First-principles data

| Crystal | Space group | Functional | Average DOS within approximately ±0.4 eV of the Fermi level [states/eV per atom] |
|---|---|---|---|
| Ag<sub>2</sub>InSbSe<sub>4</sub> | F222 | PBEsol | 0.288 |
| Ti<sub>7</sub>Sn<sub>4</sub> | R-3m | PBEsol | 1.039 |